Calculated properties

corundum (Al$_2$O$_3$), V$_{Al}$-C$_{Al}$ associate, charge 0, spin 1, about C1 symmetry, nucleus: O with 3 Al at 1.87 to 1.94 Å, 9.36 Å from the atom with the most spin
functional: DD-PBE0 on HSE06 geometries
remark: the ground state is unsure
¹⁷O A$_{iso}$: -28.9 MHz
¹⁷O anisotropic HFCC A$_{aniso}$ (A∥ = A$_{iso}$ + 2A_aniso): -63.7 MHz
¹⁷O quadrupole coupling constant: -13.9 MHz
Voronoi atomic spin population ρ: 0.824 electrons

monoclinic HfO2 (P21/c), Ta on Hf's site next to interstitial H, charge +1, spin 1/2, about C1 symmetry, nucleus: O with 1 Ta at 2.15 Å and 3 Hf at 2.16 to 2.25 Å, 2.15 Å from the atom with the most spin
functional: PBEsol on HSE06 geometries
remark: this charge is never the stable one
¹⁷O A$_{iso}$: -0.65 MHz
¹⁷O anisotropic HFCC A$_{aniso}$ (A∥ = A$_{iso}$ + 2A_aniso): -3.24 MHz
¹⁷O quadrupole coupling constant: 1.02 MHz
Voronoi atomic spin population ρ: 0.030 electrons